[PBE] ZnO, biaxially strained by +3% in the (112̄0) plane, cell otherwise fixed: mean distance to the nearest neighbour = 2.040 Å, shortest distance from Zn to its first shell of neighbours = 2.040 Å, longest distance from Zn to its first shell of neighbours = 2.056 Å
[SevenNet-l3i5 (machine-learned potential)] LiFe₂Tl (space group #194) (remark: without LO-TO splitting): highest zone-center phonon frequency = 379 cm-1
[PBEsol] TiNb₅W₂C₄ (space group #6), ε_[001] = -0.8%, uniaxial: lattice constant a = 4.857 Å, lattice constant b = 3.064 Å, lattice constant c = 10.60 Å, density = 9.775 g/cm³, mean distance to the nearest neighbour = 2.136 Å, shortest distance from Nb to its first shell of neighbours = 2.154 Å
[WC] LaFe₂Si₂ (space group #139): density of states within about 0.2 eV of the Fermi level = 0.692 states/eV per atom